When N substituting for Ge (next to 4 Ge) in Si3Ge5 [P-43m] (1 in 20) is calculated with PBEsol, the substitutional energy is 1.69 eV.
When hafnium substituting for titanium (Hf_Ti) in TiNi2In [Fm-3m, cubic] (25% Hf doping) is calculated with r2SCAN, the a-axis lattice constant is 6.112 angstrom, the average nearest-neighbor distance at the 8-coordinate dopant site is 2.698 angstrom and the volumetric strain based on volume per atom is 2.021 %.
We ran PBE on the neutral selenium vacancy (V_Se) in ordered HgSe0.5S0.5 [P-4m2, tetragonal] (32-atom simulation cell, with respect to the elemental phases) (remark: doubtful: it includes the strain energy of another functional's geometry) and found that its E_form is 0.72 eV.
When ordered Li2Se0.5S0.5 [P4/mmm, tetragonal] is calculated with PBEsol, the static εr is 7.7.
When the neutral zirconium vacancy (V_Zr) in ZrPtSi2 [Pmma, orthorhombic] (simulation box of 32 atoms) is calculated with LDA, the electronic density of states near the Fermi level (within about 0.4 eV) is 0.488 states/eV per atom.
We ran r2SCAN on neutral antisite hafnium on the tantalum sublattice (Hf_Ta) (site 1 of 3) in Hf2ZrTa3N6 [P3m1, trigonal] (simulation box of 48 atoms) and found that its average outward movement of the atoms coordinating the defect site is 0.035 angstrom and its maximum atomic displacement in the host lattice is 0.036 angstrom.
We ran TPSS on Ta2NbN3 [P-62m] and found that its electronic density of states near the Fermi level (within about 0.4 eV) is 0.112 states/eV per atom.
We ran PBEsol on the neutral aluminum vacancy (V_Al) in AlN (N-rich limit, 36-atom supercell) and found that its E_form is 6.59 eV.